Relaxed structures from a DFT study of an extra N atom in amorphous Ta50N32O18

They can include metastable forms, forms that only their symmetry keeps from distorting, and reference structures, such as a clean host or a free molecule. Many lattices were held, and may come from another functional. Learned potentials proposed many of the starting structures, and made any amorphous part.

A cell of the glass with one added N atom (37 N, 20 O and 56 Ta atoms), relaxed in r2SCAN:
113
Lattice="11.3117 -0.0504 -0.1958 -0.054 11.1777 -0.075 -0.2001 -0.0748 10.9276" pbc="T T T"
N 7.974 3.329 0.039
N 6.975 6.155 0.296
Ta 9.625 2.078 0.531
N 5.945 8.855 0.518
O 3.418 1.073 0.581
Ta 3.656 4.692 0.559
N 1.485 5.952 0.553
O 0.517 9.596 0.617
Ta 9.807 9.917 0.62
N 5.466 3.869 0.819
Ta 11.068 7.049 0.794
Ta 8.961 5.064 0.973
Ta 7.815 7.953 1.013
O 0.307 2.262 1.077
N 4.271 6.686 1.107
O 7.924 1.08 1.273
Ta 0.45 4.274 1.283
N 3.09 9.519 1.263
Ta 6.469 10.668 1.43
Ta 6.938 2.84 1.764
O 10.289 0.422 1.934
N 2.51 3.903 1.998
Ta 3.652 0.11 2.144
N 8.344 9.701 2.149
Ta 5.722 5.579 2.231
N 9.354 6.884 2.18
Ta 4.657 8.482 2.23
O 5.511 1.216 2.251
Ta 2.455 6.572 2.257
Ta 1.233 9.093 2.57
O 1.683 0.092 2.725
N 7.644 4.652 2.696
N 6.615 7.375 3.027
Ta 0.341 1.723 3.061
Ta 8.78 0.462 3.338
Ta 9.82 8.6 3.317
Ta 9.406 3.573 3.388
N 0.167 3.761 3.509
Ta 3.564 4.303 3.573
N 7.773 2.204 3.828
Ta 0.075 5.834 3.965
Ta 6.883 9.287 3.954
N 2.239 5.827 4.139
Ta 8.306 6.269 4.077
O 3.896 0.259 4.217
N 0.115 9.765 4.225
Ta 5.965 1.224 4.377
O 1.872 1.929 4.42
Ta 6.547 3.938 4.438
N 4.817 8.722 4.353
O 4.614 2.863 4.457
N 8.783 10.015 4.574
Ta 2.908 7.855 4.667
Ta 1.876 10.819 4.758
Ta 5.579 6.687 4.928
N 10.095 7.196 4.99
Ta 10.421 -0.076 5.405
Ta 0.347 2.913 5.603
Ta 8.555 2.295 5.861
N 7.39 6.981 5.944
Ta 0.442 8.388 5.875
Ta 4.659 10.286 5.909
Ta 3.184 2.173 5.98
N 5.688 4.804 6.098
Ta 2.128 5.248 6.121
N 6.653 9.545 6.074
N 3.851 6.77 6.193
Ta 8.693 8.66 6.151
N 5.179 1.075 6.336
Ta 10.668 5.737 6.546
O 0.826 10.396 6.518
N 10.479 1.645 6.583
Ta 7.626 5.12 7.007
O 9.036 10.642 6.958
Ta 7.093 0.195 7.11
Ta 5.648 2.919 7.09
N 0.585 4.237 7.231
N 3.436 3.737 7.303
O 9 3.674 7.432
Ta 6.205 8.158 7.552
Ta 4.493 5.5 7.689
Ta 2.837 7.856 7.706
Ta 2.252 0.294 7.773
N 0.62 7.326 7.751
N 9.305 6.134 8.035
N 8.164 8.532 8.293
Ta 10.193 0.656 8.438
Ta 1.802 3.091 8.505
N 6.316 6.179 8.495
Ta 10.333 8.074 8.639
O 10.778 9.919 8.644
N 2.312 9.711 8.733
Ta 4.368 10.05 8.731
O 0.791 1.261 8.824
Ta 7.79 2.491 8.777
O 7.629 0.375 9.035
N 5.683 2.542 9.134
Ta 9.99 4.464 9.245
N 9.754 2.387 9.441
Ta 1.175 6.053 9.428
Ta 8.032 6.745 9.557
O 4.37 5.272 9.706
Ta 6.881 9.646 9.726
Ta 4.145 1.498 9.844
N 2.792 7.294 9.776
N 0.566 4.111 9.946
Ta 6.314 4.455 9.903
O 3.014 3.123 10.074
Ta 4.88 7.332 10.147
O 9.785 0.219 10.446
O 5.313 11.068 10.388
Ta 1.94 8.933 10.469
N 9.457 8.04 10.62

A cell of the glass after its guest was taken out (36 N, 20 O and 56 Ta atoms), relaxed in r2SCAN:
112
Lattice="11.3117 -0.0504 -0.1958 -0.054 11.1777 -0.075 -0.2001 -0.0748 10.9276" pbc="T T T"
N 7.98 3.32 0.046
N 7.038 6.131 0.322
O 3.325 0.773 0.478
Ta 9.64 2.078 0.54
Ta 3.723 4.684 0.539
N 1.424 6.071 0.515
N 6.01 8.835 0.55
O 0.615 9.399 0.648
Ta 9.843 9.912 0.64
Ta 11.026 7.087 0.842
N 5.485 3.887 0.85
Ta 8.95 5.062 0.952
Ta 7.839 7.955 1.022
O 0.332 2.288 1.071
N 4.288 6.66 1.121
Ta 0.453 4.31 1.242
O 7.935 1.068 1.267
Ta 6.456 10.674 1.427
Ta 6.972 2.827 1.782
O 10.305 0.436 1.949
N 2.491 4.053 1.978
Ta 4.452 8.632 2.084
N 8.361 9.71 2.143
Ta 3.644 0.116 2.199
O 5.475 1.21 2.234
Ta 2.44 6.586 2.22
N 9.393 6.851 2.232
Ta 5.758 5.609 2.26
Ta 1.187 9.083 2.64
O 1.684 0.037 2.703
N 7.66 4.648 2.706
Ta 0.355 1.747 3.045
N 6.649 7.349 3.067
Ta 8.778 0.461 3.337
Ta 9.803 8.61 3.329
Ta 9.412 3.562 3.386
N 0.171 3.778 3.511
Ta 3.575 4.335 3.584
N 7.769 2.197 3.826
Ta 0.05 5.856 3.926
Ta 6.843 9.281 3.914
N 2.218 5.837 4.123
Ta 8.315 6.26 4.094
O 3.886 0.268 4.243
N 4.777 8.717 4.291
N 0.086 9.802 4.261
Ta 5.957 1.227 4.382
O 1.896 1.933 4.386
Ta 6.548 3.927 4.445
O 4.596 2.869 4.452
Ta 2.898 7.859 4.638
N 8.746 10.014 4.577
Ta 1.843 10.885 4.778
Ta 5.574 6.684 4.941
N 10.085 7.21 5.011
Ta 10.396 -0.072 5.421
Ta 0.355 2.89 5.605
Ta 8.549 2.287 5.86
N 7.389 6.973 5.931
Ta 0.442 8.398 5.866
Ta 4.639 10.27 5.891
Ta 3.181 2.179 5.99
N 5.682 4.793 6.099
Ta 2.133 5.254 6.105
Ta 8.663 8.661 6.148
N 6.616 9.527 6.061
N 3.83 6.764 6.178
N 5.189 1.051 6.334
Ta 10.685 5.741 6.549
O 0.831 10.389 6.538
N 10.469 1.646 6.587
Ta 7.632 5.105 7
O 9.021 10.642 6.951
Ta 7.092 0.181 7.117
Ta 5.634 2.9 7.106
N 0.596 4.229 7.226
N 3.44 3.748 7.319
O 9 3.658 7.429
Ta 6.192 8.134 7.57
Ta 4.513 5.52 7.687
N 0.6 7.344 7.739
Ta 2.825 7.864 7.686
Ta 2.249 0.291 7.791
N 9.296 6.132 8.018
N 8.157 8.531 8.284
Ta 10.177 0.662 8.445
N 6.377 6.128 8.443
Ta 1.812 3.099 8.513
Ta 10.32 8.105 8.614
O 10.756 9.935 8.627
Ta 4.392 10.05 8.734
O 0.788 1.275 8.82
Ta 7.787 2.482 8.777
N 2.337 9.737 8.81
O 7.701 0.356 9.038
N 5.677 2.543 9.149
Ta 9.961 4.461 9.242
N 9.75 2.385 9.447
Ta 1.145 6.052 9.387
Ta 8.034 6.749 9.548
O 4.418 5.313 9.712
N 2.761 7.239 9.726
Ta 6.9 9.637 9.73
Ta 4.137 1.464 9.868
Ta 6.344 4.459 9.904
N 0.557 4.125 9.958
O 3.022 3.1 10.117
Ta 4.767 7.446 10.19
O 5.374 11.075 10.35
O 9.87 0.223 10.476
Ta 2.104 8.888 10.522
N 9.455 8.068 10.609

A cell of the glass with one added N atom (37 N, 20 O and 56 Ta atoms), relaxed in r2SCAN:
113
Lattice="11.3117 -0.0504 -0.1958 -0.054 11.1777 -0.075 -0.2001 -0.0748 10.9276" pbc="T T T"
N 8.021 3.325 0.019
N 6.919 6.159 0.287
Ta 9.696 2.147 0.514
Ta 3.719 4.6 0.488
N 1.333 6.216 0.538
O 0.545 9.377 0.569
N 5.459 3.595 0.725
Ta 9.901 10.027 0.663
Ta 10.941 7.202 0.786
O 3.479 1.192 0.915
Ta 8.935 5.127 0.979
O 0.376 2.367 1.055
N 4.244 6.597 1.073
Ta 0.421 4.41 1.221
Ta 7.53 7.979 1.18
O 8.079 1.058 1.332
N 3.069 9.502 1.407
Ta 6.607 10.656 1.376
Ta 7.025 2.767 1.79
N 2.421 4.127 1.902
O 10.434 0.416 2.014
N 9.217 6.955 2.092
N 8.432 9.723 2.14
Ta 5.701 5.476 2.197
Ta 2.457 6.436 2.241
Ta 4.631 8.36 2.197
Ta 3.752 0.046 2.299
O 5.601 1.147 2.407
Ta 1.218 9.035 2.587
N 7.646 4.613 2.676
O 1.732 0.099 2.864
Ta 0.501 1.793 2.973
N 6.6 7.298 3.038
Ta 9.807 8.558 3.296
Ta 8.853 0.449 3.376
Ta 9.455 3.595 3.374
N 0.177 3.818 3.457
Ta 3.49 4.162 3.608
N 7.835 2.192 3.828
Ta 0.151 5.805 4.043
Ta 8.341 6.231 4.05
Ta 6.871 9.294 3.963
O 2.118 2.352 4.155
N 2.305 5.783 4.163
N 0.121 9.699 4.228
N 4.835 8.688 4.324
O 3.855 0.276 4.383
Ta 6.575 3.908 4.418
Ta 6.063 1.183 4.464
O 4.705 2.836 4.573
N 8.8 9.979 4.577
Ta 2.914 7.811 4.663
Ta 1.919 10.551 4.845
Ta 5.594 6.63 4.874
N 10.071 7.115 4.996
Ta 10.411 11.06 5.335
Ta 0.44 2.836 5.53
Ta 8.656 2.296 5.848
Ta 3.21 2.008 5.906
N 7.362 6.969 5.935
Ta 0.396 8.283 5.897
Ta 4.685 10.212 5.921
N 5.756 4.785 6.092
Ta 8.696 8.606 6.101
N 6.669 9.552 6.086
Ta 2.183 5.232 6.15
N 3.935 6.778 6.205
N 5.269 0.979 6.436
N 10.551 1.617 6.541
Ta 10.599 5.533 6.581
O 0.797 10.261 6.557
O 9.115 10.612 6.925
Ta 7.646 5.137 7.038
Ta 7.244 0.184 7.144
Ta 5.713 2.879 7.065
N 0.697 4.158 7.199
N 3.512 3.609 7.269
O 9.175 3.795 7.311
Ta 6.201 8.186 7.569
Ta 2.184 0.16 7.704
Ta 4.544 5.428 7.652
N 0.602 7.284 7.748
Ta 2.851 7.81 7.662
N 9.265 6.196 8.018
N 8.162 8.528 8.2
Ta 10.195 0.682 8.444
Ta 1.875 3.069 8.429
N 6.312 6.225 8.498
Ta 10.293 8.1 8.582
O 10.77 9.934 8.634
Ta 7.905 2.535 8.726
N 2.409 9.62 8.725
O 0.897 1.273 8.791
Ta 4.488 10.076 8.947
O 8.045 0.384 9.031
O 3.611 0.715 9.087
N 5.83 2.507 9.084
Ta 9.958 4.552 9.272
N 9.84 2.463 9.414
Ta 1.121 6.076 9.43
Ta 8.032 6.776 9.566
O 4.405 5.156 9.661
N 2.839 7.167 9.703
Ta 7.252 9.693 9.736
N 0.616 4.176 9.947
Ta 6.388 4.447 9.872
O 3.076 3.021 10.055
Ta 4.882 7.196 10.117
Ta 4.617 1.7 10.414
N 5.686 10.984 10.421
O 10.107 0.321 10.505
Ta 2.171 8.839 10.479
N 9.072 8.323 10.607

A cell of the glass after its guest was taken out (36 N, 20 O and 56 Ta atoms), relaxed in r2SCAN:
112
Lattice="11.3117 -0.0504 -0.1958 -0.054 11.1777 -0.075 -0.2001 -0.0748 10.9276" pbc="T T T"
N 8.019 3.313 0.023
N 6.918 6.178 0.282
Ta 9.699 2.134 0.502
Ta 3.688 4.612 0.494
N 1.345 6.152 0.55
O 0.567 9.414 0.578
Ta 9.93 10.004 0.638
N 5.45 3.667 0.735
Ta 10.976 7.19 0.785
O 3.407 1.397 1.01
Ta 8.932 5.126 0.969
O 0.373 2.361 1.063
N 4.245 6.576 1.073
Ta 7.556 8.006 1.126
O 8.096 1.042 1.34
Ta 0.412 4.396 1.253
Ta 6.547 10.706 1.306
N 3.087 9.54 1.422
Ta 6.958 2.715 1.747
N 2.417 4.131 1.929
O 10.443 0.418 1.991
N 9.215 6.969 2.075
N 8.44 9.734 2.096
Ta 3.811 0.121 2.233
Ta 5.713 5.469 2.196
Ta 4.588 8.327 2.198
Ta 2.454 6.428 2.254
O 5.612 1.195 2.492
Ta 1.242 9.046 2.591
N 7.652 4.604 2.666
O 1.737 0.094 2.873
Ta 0.51 1.771 2.976
N 6.589 7.326 2.976
Ta 8.852 0.451 3.337
Ta 9.811 8.57 3.275
Ta 9.44 3.6 3.393
N 0.166 3.815 3.465
Ta 3.492 4.154 3.632
N 7.831 2.185 3.835
Ta 6.848 9.329 3.902
Ta 8.343 6.246 4.022
Ta 0.16 5.807 4.06
O 2.12 2.352 4.174
N 2.323 5.787 4.186
N 0.128 9.704 4.234
N 4.834 8.683 4.296
O 3.867 0.261 4.361
Ta 6.571 3.912 4.412
Ta 6.068 1.192 4.505
N 8.792 9.985 4.541
O 4.711 2.841 4.62
Ta 2.903 7.813 4.696
Ta 5.599 6.649 4.831
Ta 1.934 10.564 4.84
N 10.072 7.136 4.989
Ta 10.405 11.046 5.328
Ta 0.429 2.844 5.529
Ta 8.65 2.275 5.849
Ta 3.208 2.004 5.934
N 7.377 6.954 5.907
Ta 0.406 8.291 5.901
Ta 4.698 10.196 5.873
N 6.659 9.529 6.043
N 5.773 4.778 6.1
Ta 8.682 8.616 6.073
Ta 2.193 5.238 6.171
N 4.005 6.825 6.237
N 5.231 0.973 6.462
N 10.546 1.607 6.54
Ta 10.619 5.56 6.595
O 0.825 10.29 6.565
O 9.064 10.626 6.904
Ta 7.656 5.125 7.037
Ta 5.708 2.875 7.079
Ta 7.162 0.154 7.191
N 0.695 4.159 7.196
N 3.507 3.607 7.277
O 9.17 3.777 7.323
Ta 6.164 8.095 7.474
Ta 4.543 5.411 7.661
Ta 2.877 7.818 7.695
Ta 2.211 0.139 7.768
N 0.598 7.295 7.763
N 9.271 6.193 8.025
N 8.118 8.506 8.178
Ta 10.174 0.672 8.432
Ta 1.862 3.06 8.434
N 6.324 6.194 8.495
Ta 10.276 8.098 8.58
O 10.744 9.936 8.605
Ta 7.904 2.526 8.737
O 0.902 1.25 8.787
N 2.411 9.605 8.76
Ta 4.562 9.974 8.937
O 8.03 0.38 9.052
N 5.83 2.497 9.105
O 3.685 0.625 9.181
Ta 9.966 4.54 9.264
N 9.845 2.45 9.417
Ta 1.118 6.077 9.434
Ta 8.03 6.773 9.56
Ta 7.195 9.701 9.636
O 4.409 5.16 9.665
N 2.831 7.155 9.724
N 0.614 4.17 9.938
Ta 6.387 4.452 9.873
O 3.042 3.041 10.058
Ta 4.876 7.22 10.123
O 10.107 0.31 10.493
Ta 4.612 1.749 10.466
Ta 2.196 8.842 10.524
N 9.151 8.285 10.587

A cell of the glass (36 N, 20 O and 56 Ta atoms), relaxed in r2SCAN:
112
Lattice="11.033 0.027 0.0699 0.0277 11.1666 0.1442 0.0723 0.1456 11.45" pbc="T T T"
Ta 6.155 3.785 0.308
Ta 8.211 1.679 0.408
N 5.387 5.732 0.359
Ta 5.406 0.572 0.528
N 4.63 2.504 0.623
N 1.961 1.535 0.741
Ta 5.349 8.946 0.655
O 8.41 6.367 0.805
N 10.983 5.162 0.901
Ta 9.049 4.336 1.045
Ta 0.073 9.553 1.056
N 9.085 10.913 1.144
N 10.042 2.481 1.169
N 1.972 7.018 1.166
N 3.777 10.535 1.482
Ta 0.971 3.278 1.624
Ta 3.708 6.035 1.663
N 2.827 4.196 1.92
Ta 6.803 6.002 1.919
O 10.297 7.845 1.895
N 6.684 8.308 2.116
Ta 2.724 8.718 2.152
Ta 1.824 0.31 2.379
Ta 7.406 10.291 2.387
N 5.873 4.071 2.496
Ta 9.837 0.849 2.594
Ta 4.206 2.765 2.719
Ta 0.706 6.243 2.653
Ta 7.315 2.64 2.896
N 8.401 4.754 2.916
N 0.092 10.344 2.967
N 5.137 6.427 3.224
Ta 4.75 11.009 3.349
N 0.509 4.337 3.355
N 5.865 1.502 3.592
O 4.213 8.908 3.591
Ta 9.963 8.792 3.757
O 8.95 2.164 4.005
Ta 6.37 7.944 4.139
Ta 2.467 4.339 4.152
N 10.482 6.778 4.242
N 6.595 10.092 4.296
Ta 3.506 7.01 4.425
Ta 5.424 4.762 4.481
Ta 8.729 5.825 4.537
Ta 10.899 2.756 4.574
O 8.3 7.919 4.6
Ta 2.639 1.463 4.886
Ta 8.351 0.191 5.006
O 6.892 3.454 5.013
Ta 0.487 10.772 4.956
O 6.836 6.098 5.258
N 4.236 0.167 5.362
Ta 0.866 7.748 5.413
Ta 3.169 9.526 5.386
Ta 5.574 1.866 5.58
N 9.592 4.403 5.618
N 1.625 3.164 5.682
N 3.747 5.29 5.671
N 4.926 8.23 5.833
Ta 8.455 2.773 6.298
Ta 5.869 10.148 6.299
N 1.538 0.641 6.652
Ta 9.689 9.4 6.715
N 2.469 8.203 6.849
Ta 3.403 3.551 6.946
Ta 0.142 4.103 6.898
N 7.746 9.912 6.868
Ta 10.483 1.038 7.017
N 0.484 6.274 6.959
O 5.407 3.306 7.104
Ta 2.493 6.086 7.288
Ta 3.597 0.453 7.448
O 8.85 7.584 7.385
N 5.721 0.582 7.609
Ta 1.391 9.838 7.553
Ta 4.408 8.215 7.879
Ta 7.819 0.367 8.051
N 7.685 2.577 8.198
N 1.823 4.195 8.214
Ta 10.566 7.37 8.428
Ta 1.552 2.036 8.556
Ta 7.332 8.477 8.562
N 3.644 2.266 8.763
N 5.828 7.064 8.79
Ta 5.752 2.26 8.892
O 10.302 4.749 8.878
N 3.142 6.942 9.043
N 10.71 1.226 9.101
Ta 9.518 2.931 9.078
O 2.257 11.084 9.095
O 0.83 8.749 9.229
Ta 10.313 10.341 9.408
Ta 5.465 10.489 9.576
O 5.613 4.077 9.801
O 9.174 7.019 9.791
Ta 4.647 5.911 9.871
Ta 0.939 4.452 10.104
O 0.684 6.582 10.095
N 6.863 0.866 10.155
O 3.882 9.296 10.331
O 2.947 4.657 10.543
N 6.668 8.91 10.49
Ta 3.123 2.668 10.8
O 8.153 3.728 10.845
Ta 2.268 7.937 10.767
O 0.609 10.84 10.915
Ta 0.202 1.712 10.987
Ta 8.022 10.391 10.953
O 9.747 9.085 11.083
Ta 2.699 10.831 11.153
Ta 10.212 7.09 11.454

A cell of the glass with one added N atom (37 N, 20 O and 56 Ta atoms), relaxed in r2SCAN:
113
Lattice="11.033 0.027 0.0699 0.0277 11.1666 0.1442 0.0723 0.1456 11.45" pbc="T T T"
Ta 10.102 6.997 0.195
Ta 6.159 3.731 0.298
N 5.406 5.662 0.305
Ta 8.207 1.658 0.392
Ta 5.408 0.564 0.517
N 4.61 2.474 0.645
Ta 5.408 8.897 0.633
N 1.965 1.514 0.715
O 8.378 6.308 0.793
N 3.724 7.612 0.8
N 10.945 5.189 0.954
N 0.953 7.822 0.959
Ta 9.041 4.311 1.07
N 10.021 2.462 1.153
Ta 10.927 9.733 1.184
N 9.064 10.912 1.16
N 3.864 10.434 1.361
Ta 0.932 3.248 1.637
Ta 3.816 5.859 1.813
N 2.735 4.156 1.923
Ta 6.772 5.932 1.925
O 9.677 8.244 1.914
Ta 2.571 8.78 2.016
N 6.629 8.256 2.154
Ta 1.696 0.438 2.431
Ta 7.385 10.25 2.381
N 5.817 4.048 2.5
Ta 9.825 0.842 2.595
Ta 4.164 2.72 2.749
Ta 0.787 6.217 2.669
Ta 7.276 2.584 2.903
N 8.37 4.719 2.919
N 0.118 10.27 3.044
N 5.153 6.408 3.295
Ta 4.697 10.926 3.306
N 0.457 4.314 3.359
N 5.791 1.452 3.547
O 4.07 8.86 3.532
Ta 9.84 8.835 3.844
O 8.928 2.15 4.007
N 10.49 6.809 4.139
Ta 2.409 4.326 4.159
Ta 6.347 7.917 4.168
N 6.537 10.059 4.28
Ta 3.4 6.984 4.378
Ta 5.389 4.738 4.52
Ta 8.727 5.8 4.52
Ta 10.889 2.738 4.581
O 8.259 7.858 4.679
Ta 2.616 1.452 4.889
Ta 8.341 0.173 5.01
O 6.874 3.402 4.971
Ta 0.481 10.759 5.005
N 4.211 0.144 5.336
O 6.835 6.028 5.27
Ta 0.851 7.716 5.438
Ta 3.146 9.494 5.414
Ta 5.561 1.826 5.56
N 9.603 4.41 5.608
N 1.615 3.145 5.708
N 3.703 5.312 5.667
N 4.894 8.217 5.814
Ta 8.45 2.775 6.293
Ta 5.848 10.138 6.29
N 1.526 0.634 6.651
Ta 9.693 9.389 6.765
N 7.744 9.91 6.843
Ta 3.418 3.566 6.946
Ta 0.139 4.124 6.912
N 2.466 8.201 6.904
Ta 10.473 1.041 7.019
N 0.475 6.282 6.995
O 5.426 3.301 7.06
Ta 2.506 6.087 7.326
Ta 3.594 0.473 7.435
O 8.865 7.579 7.471
N 5.725 0.582 7.562
Ta 1.397 9.849 7.574
Ta 4.406 8.212 7.895
Ta 7.827 0.354 8.032
N 7.697 2.566 8.187
N 1.823 4.211 8.222
Ta 1.551 2.068 8.54
Ta 10.588 7.344 8.522
Ta 7.328 8.497 8.54
N 3.651 2.286 8.759
N 5.872 7.05 8.767
Ta 5.757 2.232 8.875
O 10.308 4.803 8.897
N 10.717 1.254 9.098
Ta 9.532 2.96 9.062
N 3.195 6.916 9.108
O 2.247 11.13 9.087
O 0.835 8.769 9.278
Ta 10.317 10.368 9.398
Ta 5.479 10.516 9.544
O 5.667 4.047 9.759
Ta 4.74 5.846 9.78
O 9.236 7.009 9.915
N 6.883 0.86 10.144
Ta 0.955 4.493 10.106
O 0.682 6.61 10.172
O 3.859 9.353 10.183
N 6.658 8.902 10.459
O 2.968 4.665 10.567
Ta 2.318 8.016 10.729
Ta 3.131 2.678 10.786
O 8.165 3.712 10.853
Ta 8.008 10.391 10.944
O 0.597 10.846 10.93
Ta 0.224 1.732 10.976
O 9.805 9.123 11.016
Ta 2.681 10.842 11.125

A cell of the glass after its guest was taken out (36 N, 20 O and 56 Ta atoms), relaxed in r2SCAN:
112
Lattice="11.033 0.027 0.0699 0.0277 11.1666 0.1442 0.0723 0.1456 11.45" pbc="T T T"
Ta 6.16 3.747 0.305
N 5.361 5.671 0.323
Ta 8.173 1.678 0.411
Ta 5.375 0.567 0.517
N 4.619 2.484 0.621
Ta 5.386 8.908 0.635
O 8.347 6.356 0.745
N 1.911 1.525 0.754
N 3.64 7.64 0.754
N 11 5.224 0.919
Ta 9.048 4.351 1.03
Ta 0.179 9.429 1.101
N 9.996 2.479 1.178
N 9 10.934 1.175
N 3.809 10.456 1.394
Ta 0.911 3.28 1.629
Ta 3.701 5.905 1.825
N 2.774 4.111 1.925
Ta 6.762 5.976 1.88
O 10.186 7.8 1.929
N 6.655 8.275 2.13
Ta 2.647 8.762 2.124
Ta 1.754 0.362 2.416
Ta 7.364 10.29 2.4
N 5.865 4.058 2.501
Ta 9.801 0.829 2.593
Ta 0.632 6.273 2.623
Ta 4.211 2.729 2.73
Ta 7.302 2.631 2.914
N 8.398 4.799 2.902
N 0.056 10.32 2.961
N 5.135 6.412 3.253
Ta 4.709 10.964 3.332
N 0.475 4.375 3.361
N 5.865 1.455 3.563
O 4.173 8.873 3.604
Ta 9.919 8.817 3.773
O 8.946 2.163 4.01
Ta 2.431 4.31 4.139
Ta 6.321 7.938 4.16
N 10.485 6.804 4.281
N 6.561 10.068 4.311
Ta 3.415 6.978 4.398
Ta 5.388 4.745 4.504
Ta 8.734 5.807 4.545
Ta 10.901 2.763 4.58
O 8.254 7.877 4.551
Ta 2.638 1.462 4.893
Ta 8.333 0.174 5.012
O 6.882 3.442 5.007
Ta 0.49 10.755 4.968
O 6.825 6.074 5.231
N 4.225 0.149 5.352
Ta 0.864 7.743 5.439
Ta 3.168 9.497 5.429
Ta 5.572 1.846 5.571
N 9.602 4.4 5.623
N 1.61 3.172 5.697
N 3.703 5.283 5.663
N 4.906 8.215 5.872
Ta 8.457 2.769 6.303
Ta 5.857 10.143 6.318
N 1.515 0.637 6.624
Ta 9.69 9.418 6.727
N 2.466 8.209 6.922
N 7.739 9.896 6.872
Ta 10.476 1.021 7.034
Ta 3.394 3.546 6.979
Ta 0.119 4.093 6.952
N 0.488 6.274 6.965
O 5.405 3.294 7.082
Ta 2.505 6.078 7.322
Ta 3.583 0.482 7.434
O 8.854 7.579 7.35
N 5.718 0.586 7.576
Ta 1.396 9.86 7.569
Ta 4.406 8.211 7.926
Ta 7.832 0.348 8.054
N 7.692 2.556 8.194
N 1.807 4.22 8.234
Ta 10.555 7.369 8.424
Ta 1.525 2.067 8.597
Ta 7.371 8.477 8.569
N 3.64 2.297 8.79
N 5.871 7.047 8.795
Ta 5.749 2.233 8.886
O 10.282 4.801 8.909
N 10.688 1.23 9.113
Ta 9.52 2.96 9.098
N 3.182 6.892 9.107
O 2.229 11.141 9.079
O 0.792 8.787 9.26
Ta 10.29 10.338 9.431
Ta 5.474 10.501 9.547
O 5.675 4.05 9.765
Ta 4.729 5.838 9.799
O 9.129 7.08 9.769
Ta 0.937 4.479 10.133
O 0.667 6.62 10.092
N 6.882 0.852 10.153
O 3.82 9.345 10.16
N 6.651 8.904 10.485
O 2.954 4.674 10.586
Ta 2.248 8.012 10.689
Ta 3.081 2.678 10.829
O 8.162 3.736 10.838
Ta 0.163 1.685 11.009
Ta 8.009 10.39 10.976
O 0.587 10.811 10.961
O 9.761 9.1 11.119
Ta 2.667 10.852 11.107
Ta 10.158 7.11 11.457

A cell of the glass with one added N atom (37 N, 20 O and 56 Ta atoms), relaxed in r2SCAN:
113
Lattice="11.033 0.027 0.0699 0.0277 11.1666 0.1442 0.0723 0.1456 11.45" pbc="T T T"
Ta 6.188 3.811 0.266
N 5.455 5.749 0.309
Ta 8.246 1.694 0.384
Ta 5.425 0.564 0.477
N 4.672 2.504 0.515
Ta 5.401 8.926 0.603
N 1.965 1.538 0.777
N 10.99 5.078 0.762
O 8.532 6.386 0.92
Ta 9.055 4.341 1.075
Ta 10.994 9.694 1.11
N 9.141 10.94 1.073
N 10.058 2.471 1.168
N 1.949 7.007 1.162
N 3.844 10.486 1.369
Ta 0.97 3.314 1.594
Ta 3.752 6.029 1.56
N 2.866 4.197 1.878
Ta 6.857 6.01 1.931
O 10.473 7.924 1.959
N 6.7 8.274 2.074
Ta 2.819 8.738 2.057
Ta 7.453 10.263 2.343
Ta 1.78 0.276 2.38
N 5.866 4.025 2.449
Ta 9.86 0.828 2.586
Ta 4.207 2.705 2.599
Ta 7.318 2.596 2.86
N 8.387 4.669 2.934
Ta 0.918 6.376 2.873
N 0.099 10.227 3.023
N 5.147 6.384 3.187
N 0.56 4.421 3.314
Ta 4.76 10.998 3.28
O 4.344 8.882 3.474
N 5.838 1.501 3.593
Ta 9.752 8.809 3.75
N 1.891 8.104 3.864
O 8.945 2.139 3.99
Ta 2.515 4.28 4.119
Ta 6.373 7.949 4.101
N 10.377 6.826 4.216
N 6.579 10.1 4.243
Ta 5.463 4.717 4.421
Ta 3.571 6.955 4.413
Ta 10.895 2.782 4.528
Ta 8.665 5.832 4.546
O 8.249 7.971 4.832
Ta 2.596 1.421 4.85
Ta 8.296 0.197 4.954
O 6.883 3.414 4.993
Ta 0.355 10.828 4.978
Ta 3.067 9.486 5.159
N 4.18 0.115 5.317
O 6.793 6.076 5.273
Ta 0.688 7.673 5.531
Ta 5.559 1.826 5.572
N 1.61 3.139 5.647
N 9.591 4.389 5.577
N 3.782 5.227 5.634
N 4.894 8.24 5.753
Ta 5.817 10.127 6.236
Ta 8.444 2.786 6.281
N 1.489 0.624 6.612
N 2.437 8.164 6.727
Ta 9.626 9.348 6.721
N 7.7 9.951 6.831
Ta 3.402 3.512 6.914
Ta 0.138 4.077 6.878
Ta 10.431 1.043 7.021
N 0.446 6.227 7.002
O 5.408 3.3 7.067
Ta 2.497 6.046 7.254
Ta 3.57 0.429 7.396
O 8.793 7.559 7.507
Ta 1.361 9.819 7.478
N 5.697 0.587 7.563
Ta 4.35 8.226 7.804
Ta 7.806 0.375 8.039
N 7.685 2.596 8.177
N 1.82 4.169 8.179
Ta 1.549 2.016 8.535
Ta 10.555 7.341 8.486
Ta 7.246 8.499 8.502
N 3.643 2.251 8.739
N 5.775 7.082 8.708
Ta 5.751 2.286 8.847
O 10.324 4.731 8.885
N 3.123 6.944 8.98
O 2.245 11.061 9.043
N 10.705 1.211 9.105
Ta 9.528 2.926 9.07
O 0.837 8.739 9.187
Ta 10.317 10.323 9.384
Ta 5.449 10.503 9.521
O 5.654 4.104 9.755
Ta 4.633 5.918 9.832
O 9.28 6.913 9.918
N 6.856 0.888 10.119
Ta 0.958 4.437 10.112
O 0.763 6.584 10.091
O 3.911 9.284 10.261
N 6.671 8.903 10.419
O 2.984 4.642 10.496
Ta 2.301 7.937 10.741
Ta 3.097 2.64 10.785
O 8.188 3.743 10.838
Ta 8.012 10.392 10.908
O 0.639 10.817 10.865
Ta 0.212 1.677 10.992
O 9.729 9.071 11.074
Ta 2.713 10.8 11.088
Ta 10.358 7.072 11.518
